{"formula": "pyrite-type palladium disulfide", "case": "(511) surface plane", "xc": "DFT-r2SCAN", "surface energy σ [J/m²]": 0.34}